Computed values

With PBEsol+D3(BJ), we obtain for As4O5 in No. 11 a hole mass (harmonic mean over directions) of 1.784 m_e.